DFT results

1. yttrium scandium niobium germanide (YScNb2Ge2) (#99), neutral Sc on the Y site, 24-site supercell, all Δμ = 0 relative to the elemental phases: PBEsol formation energy 0.05 eV
2. ordered CsBa0.5Sr0.5TeF (#99): LDA (remark: doubtful) hole mass (harmonic mean over directions) 1.063 m_e
3. As2Sc7Te2 (#44), neutral As vacancy, 33-site supercell, all Δμ = 0 relative to the elemental phases: BEEF-vdW (remark: doubtful: it includes the strain energy of another functional's geometry) formation energy 3.69 eV
4. molybdenum nickel silicide (MoNi2Si3) (#160): MACE-MPA-0 (machine-learned potential) elastic constant C44 79.64 GPa, Poisson's ratio (Hill average) 0.372, longitudinal speed of sound in a polycrystal 6.324 km/s, transverse speed of sound in a polycrystal 2.857 km/s, elastic Debye temperature 399.1 K